| Crystal | Symmetry | Case | Functional | Remark | Result |
|---|---|---|---|---|---|
| GaInZnO4 | R3m | Sb_Ga, ordered model, q = +2, n_def = 1×10²⁰ cm⁻³, without phonon-carrier scattering | r²SCAN + T-matrix and Boltzmann transport | this method missed its lab check on dopants that give free carriers; the defect's scattering is probably a little low; the real, disordered material conducts heat much less well | avg. phonon-defect relaxation rate 1/τ_def (f = 0.5 THz) 0.012 ns⁻¹; avg. phonon-defect relaxation rate 1/τ_def (f = 1 THz) 0.20 ns⁻¹; avg. phonon-defect relaxation rate 1/τ_def (f = 1.5 THz) 1.1 ns⁻¹; avg. phonon-defect relaxation rate 1/τ_def (f = 2 THz) 4.0 ns⁻¹; avg. phonon-defect relaxation rate 1/τ_def (f = 3 THz) 39 ns⁻¹; avg. phonon-defect relaxation rate 1/τ_def (f = 4 THz) 53 ns⁻¹ |
| pristine β-Si3N4(0001) | - | etch step CHF3(g) → CHF (on 1 N) + 2 F (each on 1 Si), with the surface's Si-N parted (CHF3 breaking its C-F bond), periodic slab with a lateral area of 1.50 nm² | r²SCAN+rVV10 | not checked against measurements; the surface is metastable, as it has a lower form | reaction energy from separated reactants to product -5.60 eV |
| GeCl4 on an initially clean (110) surface of NiAl | - | not dissociated, surface concentration 1.08E14 cm-2 | vdW-DF2 | the same calculation in r2SCAN+rVV10 missed its lab check; at best metastable, as a reacted form is lower in r2SCAN+rVV10 | ΔE_ads (negative means binding) -0.39 eV |
| monoclinic ZrO2 | - | In_i diffusion, path: the lowest for long-range travel within one plane, charge +3 | GGA-PBEsol | not checked against measurements | migration barrier 2.06 eV |
| bare NiO(100) surface | - | etch step CH3Cl(g) → CH3 (on 1 Ni) + Cl (on 1 Ni) (CH3Cl breaking its C-Cl bond), lateral cell area of 1.38 nm² | r²SCAN+rVV10 | not checked against measurements; no Hubbard U | E_ads before reaction (negative = bound) -0.61 eV; reaction energy from the separated reactants to the product -0.02 eV |
| PH3 on Ru(0001)-(1×1)-H with H in fcc hollow sites | - | not dissociated, surface concentration 0.99E14 cm-2 | RPBE | - | shortest P_ads–Ru_surf bond distance 2.32 angstrom |
| hexagonal La2O3 | P-3m1 | V_O, O site in a shell of 6 La, mean radius 2.73 Å, charge states +2 and +1 with net moments of 0 μB and 1 μB respectively, the +2 state being metastable | DD-r²SCAN | from an extrapolated curve; such barriers missed their lab check, and real ones can be far lower | electron capture barrier Eb (classical, CCD, initial charge state q = +2) 0.43 eV |
| Si-I | - | Ge_Si–N_Si pair, minimum-energy configuration at every charge state | HSE06 hybrid DFT | - | change in defect formation energy at -1.5% volumetric strain under hydrostatic deformation, charge state 0 -165 meV; change in defect formation energy at +1.5% volumetric strain under hydrostatic deformation, charge state 0 154 meV; change in defect formation energy at -2% biaxial strain in the (001) plane, most favorable orientation, charge state 0 -308 meV; change in defect formation energy at +2% biaxial strain in the (001) plane, most favorable orientation, charge state 0 230 meV; strain-induced shift in formation energy for the lowest-energy defect orientation, uniaxial stress along [110], -1% strain, q = 0 -122 meV; strain-induced shift in formation energy for the lowest-energy defect orientation, uniaxial stress along [110], +1% strain, q = 0 -1 meV |
| amorphous oxide with a metal composition of In:Ga:Zn = 2:1:1 | - | O atom (bonded to 2 In and 1 Ga at 1.84 to 2.13 Å), pristine, quenched model 5 | LAK on r²SCAN geometries | such values missed their lab check; a learned potential made the glass | ¹⁷O quadrupolar coupling constant C_Q 4.04 MHz |
| amorphous HfO2 between W(110) electrodes with 6.2 more O per nm² | - | Hf atom (bonded to 8 O at 2.09 to 2.38 Å; 3.0 Å into the amorphous HfO2 from the electrode's outer plane) in a stack | LAK ΔSCF on r²SCAN geometries | atoms' shifts narrowly missed their lab check; one small model of the interface; the stack has a lower, rebuilt form; a final state screened by an electron from the metal, up to 1 eV under the poorly screened one; the oxide's binding energies are probably too high | Hf 4f BE shift vs. HfF4(g) (solid from EF, gas from E_vac) -8.00 eV |
| InAs:Se (F-43m, N_Se = 6.6×10²⁰ cm⁻³, 3.7% of As sites) | - | periodically arranged neutral impurities, cell dimensions from r2SCAN+rVV10 for the undoped crystal, no spin-orbit interaction | LAK on r²SCAN geometries | not checked against measurements | dopant-induced VB edge shift (host-core reference) -0.067 eV; valence-band-edge spectral weight after doping 97 %; selenium character of the valence band edge 1.3 %; conduction-band shift ΔEc relative to the undoped crystal, aligned at the host cores -0.096 eV; spectral weight PKm(k) of the conduction band edge state 98 %; Se share of the CB edge 1.9 % |
| a-Al2O3 with an OH site density of 7.2 sites/nm² | - | reaction O-H* + HfCp2Me2 → O-Hf(C5H5)2Me* + CH4 (HfCp2Me2 = bis(cyclopentadienyl)dimethylhafnium), lateral cell area: 1.11 nm² | HSE06-D3(BJ)//r²SCAN+rVV10 | r2SCAN+rVV10 missed its lab check on barriers; one patch of a glass that a learned potential made; the slab has a lower form | ETS relative to the separated reactants -0.78 eV |
| polar orthorhombic (Pca21) HfO2 with Ce on 6.25% of the cation sites | - | (111) film at +3% biaxial strain, one quasi-random Hf30Ce2O64 cell, uniform polarization reversal with the polar and spacer layers swapping roles | r²SCAN+rVV10 | this method missed its lab check; real films switch at far lower fields | intrinsic switching field from the maximum slope of the energy path, forward 10.4 MV/cm; backward intrinsic coercive field (maximum-slope estimate from the switching path) 10.4 MV/cm |
| reaction Mo(PhEt)2* → Mo(cyclo[C(CHCH3)CHCHCHCHCH])(PhEt)* + H* on Mo(110) precovered with 0.6 PhEt per nm² | - | 1.75 nm² cell, PhEt: ethylbenzene | r²SCAN+rVV10//rev-vdW-DF2 | the same calculation in rev-vdW-DF2 missed its lab check on clean surfaces' barriers | forward barrier Ea,fwd, referenced to the adsorbed reactant 0.17 eV; transition-state energy relative to that on the clean surface, both referenced to the gas phase 0.12 eV |
| monoclinic HfO2 | P21/c | N_O–H_i pair, O site in a shell of 4 Hf, mean radius 2.20 Å, charge states -1 and -2 with net moments of 1 μB and 0 μB respectively, the -1 state being metastable | DD-r²SCAN + one-dimensional multiphonon theory with HSE06 coupling | one charge is never the lowest (negative U); the pair isn't bound at some charges; depends on where the coupling is taken; such values missed their lab check badly, and real capture can be far faster | direct multiphonon electron capture cross-section at 300 K, charge state -1 1.3e-19 cm² |
| InMe3 adsorbed on amorphous SiO2 with 4.1 F per nm² | - | coverage 0.69 per nm², intact | RPBE-D3//r²SCAN+rVV10 | not checked against measurements; one small patch, and a learned potential made the glass; the surface is metastable, as it has a lower form | ΔE_ads (negative means binding) -0.48 eV |
| C | Fd-3m | F on C's site, charge +2, spin 1/2, about C3v symmetry, nucleus: C with 3 C at 1.47 to 1.48 Å, with the most spin, mean of 3 alike | HSE06 hybrid DFT | - | smallest-magnitude principal component of the carbon-13 HFC tensor 16.6 MHz; ¹³C hyperfine tensor eigenvalue with the second-largest absolute value 16.8 MHz; ¹³C hyperfine tensor eigenvalue with the largest absolute value 104 MHz; core spin-polarisation contribution to the ¹³C Fermi contact term -34.6 MHz |
| gaseous HfH⁺ | - | singlet, cation of: hafnium monohydride | PBE0-D3(BJ)//ωB97X-D3(BJ) | - | ΔE_elec(triplet − singlet) 0.07 eV |
| Ti substituting for Si at the Σ11 (113)[1-10] symmetric tilt grain boundary in fluorite CoSi2 | - | most stable site, one solute atom per 0.94 nm² | r2SCAN meta-GGA | - | shortest Ti-Co distance from the solute 2.35 angstrom; shortest Ti-Si distance from the solute 2.60 angstrom; Bader charge of solute Ti 1.43 e; Hirshfeld-partitioned magnetic moment of solute Ti 0.00 μ_B; V_Vor(Ti solute) 14.4 Å3 |
| amorphous TiO2 with 4.1 OH per nm², carrying the product of O-H* + MoCl5 → O-MoCl4* + HCl | - | reaction MoCl4* + H2 → MoHCl3* + HCl, 1.46 nm² cell, gas at 10 Pa | transition-state theory on HSE06-D3(BJ)//r²SCAN+rVV10 | not checked against measurements; one patch of a glass that a learned potential made | log10(net TOF / s⁻¹) at 150 °C, without competing reactions -10.9; log10(net TOF / s⁻¹) at 250 °C, without competing reactions -7.7; log10(net TOF / s⁻¹) at 350 °C, without competing reactions -5.7; log10(net TOF / s⁻¹) at 450 °C, without competing reactions -4.2 |
| the gas-phase reaction BH2(OtBu) → BH + tBuOH | - | - | transition-state theory on PBE0-D3(BJ) | not checked against measurements; the saddle lies below the separated products | log10[k∞(200 °C)/s⁻¹] -38.5; log10[k∞(300 °C)/s⁻¹] -28.7; log10[k∞(400 °C)/s⁻¹] -21.7 |
| regular O atom near the interface of HfO2/SiO2 on Si(001) | - | 1.0 Å into the amorphous SiO2 from interface 1, the upper (001) face of Si against SiO2, total charge +1, reaction: H in a bond of the channel → H on the interface's O | HISS + transition-state theory with a kT/h prefactor | one path at one site in one model; the reactants have a lower arrangement; not checked against measurements | log10(kf/s⁻¹) with zero-point energy correction at 125 °C -4.7; log10(kf/s⁻¹) with zero-point energy correction at 400 °C 2.7 |
| gas-phase reaction WH2Cp2 → WHCp2 + H | - | - | RPBE//PBE0-D3(BJ) | not checked against measurements | reaction enthalpy at 298 K 285.2 kJ mol⁻¹ |
| wurtzite AlN(0001) thin-film capacitor with its top and bottom Cu(111) electrodes shorted together | - | 8 cation planes thick, fcc Cu strained to fit the film, abrupt single-domain model, at the interface that the polarization points toward | r²SCAN+rVV10 | not checked against measurements | number of contacts from film Al to electrode Cu, normalized by interface area 26.7 per nm²; shortest contact distance between film Al and electrode Cu atoms 2.49 angstrom; average Al(film)–Cu(electrode) contact distance 2.72 angstrom |